According to HSE06 with spin-orbit coupling, CsAu₃S₂ [C2] has a band gap with spin-orbit coupling in HSE06 of 3.54 eV, a spin splitting at the valence edge in HSE06 of 26 meV, a Rashba coefficient of the valence edge in HSE06 of 0.15 eV Å, a share of the valence edge's spins on one axis in HSE06 of 77 %, an overall share of the valence edge's spins on one axis in HSE06 of 77 % and a spin splitting at the conduction edge in HSE06 of 69 meV. At the HSE06 with spin-orbit coupling level, HgGa₂Se₄ [I4̄2m] shows a band gap with spin-orbit coupling in HSE06 of 1.59 eV, a spin splitting at the valence edge in HSE06 of 0.000 meV, a Rashba coefficient of the valence edge in HSE06 of 0.06 eV Å, a spin splitting at the conduction edge in HSE06 of 0.000 meV, a Rashba coefficient of the conduction edge in HSE06 of 0.13 eV Å and a share of the conduction edge's spins on one axis in HSE06 of 50 %. In experiments on HgGa2Se4 (defect chalcopyrite, I-4), the band gap is 1.95 eV (298 K). According to HSE06 with spin-orbit coupling, Cs₂GeI₂Br₄ [I4/mmm] has a band gap with spin-orbit coupling in HSE06 of 0.54 eV, a spin splitting at the valence edge in HSE06 of 0.000 meV, a Rashba coefficient of the valence edge in HSE06 of 0.00 eV Å, a spin splitting at the conduction edge in HSE06 of 0.000 meV, a Rashba coefficient of the conduction edge in HSE06 of 0.00 eV Å and a valley splitting of the valence edge in HSE06 of 0.000 meV. At the HSE06 with spin-orbit coupling level, RbNa₂AuS₂ [C2/c] shows a band gap with spin-orbit coupling in HSE06 of 3.48 eV, a spin splitting at the valence edge in HSE06 of 0.000 meV, a Rashba coefficient of the valence edge in HSE06 of 0.00 eV Å, a spin splitting at the conduction edge in HSE06 of 0.000 meV, a Rashba coefficient of the conduction edge in HSE06 of 0.00 eV Å and a valley splitting of the valence edge in HSE06 of 0.000 meV.